Computed values

* CoFe [Cmmm]: r2SCAN net spin moment 2.31 Bohr magnetons per atom; vs experiment: CoFe (CsCl type (B2), Pm-3m): saturation moment per atom 2.35 μB (atomically ordered)
* trigonal lithium hexafluorostannate [No. 162], uniaxial strain ε = +1% along [11-20]: LDA (VWN) electron effective mass m* 0.78 m_e